{"formula": "β-Si3N4(0001) terminated with 6.0 NH2/nm² and 6.0 NH/nm²", "case": "etch step (*N)2SiF2 + HCl(g) → (*N)SiClF2 + *NH (HCl breaking the Si-N back bond; once the site has reacted with 1 HF; the site also has a dative bond to *NH2), 1.50 nm² supercell", "xc": "ωB97M-V//r²SCAN+rVV10", "remark": "r2SCAN+rVV10 missed its lab check on barriers; a higher saddle may lie on the way; a lower path may exist", "activation barrier (from the adsorbed state) [eV]": 2.90, "transition-state energy (relative to the separated reactants) [eV]": 1.99, "reverse barrier [eV]": 1.82}
{"formula": "bilayer of GaSe-type GaInS2 (S-Ga-In-S from the bottom) on SnSe2 midway between AbC AccA and AbC BaaB stacking", "case": "anion positions in capital letters, lowest plane first, strained to remove the lattice mismatch", "xc": "rev-vdW-DF2", "remark": "not checked against measurements", "electrostatic potential step (vacuum above minus below) [mV]": -252.4}